DFT results

Crystal & Case & Theory & Remark & Initial-state O 1s binding-energy shift (relative to its element's mean in the defect-free film) [eV] & Initial-state O 1s binding-energy shift (relative to the same atom without the defect) [eV] \\
\hline
amorphous InGaZnO4 of low density (5.24 g/cm³) & O atom (neighbours Ga at 1.78 Å (which has 4 O), Ga at 1.88 Å (5 O), Zn at 2.01 Å (4 O); 2.55 Å from the defect) at an O vacancy holding one H (charge -1; as H on metal; the missing O was bonded to 1 Ga and 2 Zn; nearest metals Zn at 1.6 Å, Ga at 1.7 Å, Zn at 2.1 Å, Zn at 2.8 Å and Zn at 3.7 Å) & DFT-r2SCAN & not checked against measurements; a learned potential made the glass; it may ionize in a larger cell; metals trap two of the electrons, and in HSE06 such forms are almost never as stable as charge +1; without the cell's charged background, about 0.2 eV higher per unit of positive charge; with the core hole its sign may differ & -1.15 & -0.77 \\